First-principles data

[rSCAN] LiCa4GaAs4 (Cm) (remark: doubtful: it includes the strain energy of another functional's geometry): formation energy = -1.2 eV/atom
[DFT (PBEsol)] CuMg4As3 (P-6m2): density = 3.814 g/cm³, mean distance to the nearest neighbour = 2.641 Å, lattice constant a = 4.381 Å, lattice constant c = 10.10 Å, mean distance from the Mg site to its first shell of neighbours = 2.899 Å
[DFT (PBE)] Al4PAsSb2 (Pm), on the lattice of Ga4PAsSb2: electron effective mass = 0.33 m_e
[DFT (PBEsol)] BeZnS2 (P3m1) (remark: doubtful): birefringence (extraordinary less ordinary index) = 0.064
[DFT-LDA] TiCo2Al (P4/mmm), -1.6% uniaxial strain along [001]: density of states within about 0.2 eV of the Fermi level = 0.602 states/eV per atom, mean Fermi velocity = 3.167 10⁵ m/s, energy relative to the unstrained cell = 2.030 meV/atom, uniaxial stress, positive in tension = -4.390 GPa
[DFT-LDA] vacancy-ordered double perovskite cesium tin(IV) chloride: bulk modulus = 21 GPa
[DFT-LDA] MnFe (Pm-3m): density of states within about 0.2 eV of the Fermi level = 1.195 states/eV per atom, mean Fermi velocity = 2.976 10⁵ m/s, spin polarisation near the Fermi level = 51.91 %, largest spin moment on one atom = 1.616 μB
[DFT (PBEsol)] Ni15Al4Ge (P4/mmm), +2.25% shear strain between [110] and [001]: largest spin moment on one atom = 0.241 μB, energy relative to the unstrained cell = 2.390 meV/atom, shear stress = 3.108 GPa
[DFT (r2SCAN)] SnGe (Imm2): longest distance from Sn to its first shell of neighbours = 2.787 Å
[GFN1-xTB (tight binding)] GeSi2 (P-3m1), +1% biaxial strain in the (0001) plane: electron effective mass = 0.32 m_e
[PBE+D3(BJ)] W3TaS4Se4 (P3m1), +1.6% biaxial strain in the (0001) plane, other dimensions held: calculated band gap = 0.0 eV
[MACE-MPA-0 (machine-learned potential)] SrPbZr2O6 (Pmm2): shear modulus (Hill average) = 50.79 GPa, Young's modulus (Hill average) = 134.5 GPa, Poisson's ratio (Hill average) = 0.324, longitudinal speed of sound in a polycrystal = 5.554 km/s, transverse speed of sound in a polycrystal = 2.835 km/s, elastic Debye temperature = 382.9 K